Calculated properties

hexagonal ZnPbSSe in P6_3mc was studied in r²SCAN+rVV10, where its enthalpy of formation equals -0.68 eV per atom.
Within DFT-PBEsol, TlLaF4 in P4/mmm is found to have an enthalpy of formation of -3.29 eV per atom.
Within BLYP, hexagonal ordered BaAg4Zn0.5Hg0.5 in P-6m2 is found to have an enthalpy of formation of -0.24 eV per atom.
rhombohedral GaY2C in R-3m was studied in DFT-HSE06, where its enthalpy of formation equals -0.47 eV per atom.
Within DFT-HSE06, cubic ZnCu2Zr in Fm-3m is found to have an enthalpy of formation of -0.24 eV per atom.
AlIn5P6 in P-31m was studied in DFT (LDA), where its enthalpy of formation equals -0.02 eV per atom.
Within PET-OMat-S (machine-learned potential), AgRh3Cu6 in Pm is found to have an enthalpy of formation of 0.11 eV per atom.
orthorhombic Pb3Sn2Si3 in Amm2 was studied in r²SCAN+SOC, where its enthalpy of formation equals 0.30 eV per atom.